Computed values

PBEsol run on PdIn (space group Pm-3m) finished: DOS within ~0.2 eV of EF = 0.353 states/eV per atom, mean magnitude of the group velocity on the Fermi surface = 10.31 10⁵ m/s
PBEsol run on rock-salt TiN(001) slab (space group Fm-3m, #225), slab thickness = 6.4 Å finished: DOS within ~0.2 eV of EF = 0.399 states/eV per atom